Computed values

According to rev-vdW-DF2, CCC adsorbed on Ru(10-15) with an O precoverage of 14.8 nm⁻² (slab area 1.35 × 10⁻¹⁴ cm² per cell) (remark: the layer rearranges into a higher form than its reference, and a lower one may exist; the search may have missed a lower arrangement of the layer) has a shortest bond from adsorbate C to surface Ru of 1.96 Å and a longest C-C bond length within the adsorbate of 1.36 Å. At the rev-vdW-DF2 level, acetone adsorbed on bare RuAl(110) (molecularly adsorbed at 1.00 per nm²) shows a shortest bond from adsorbate C to surface Ru of 2.12 Å.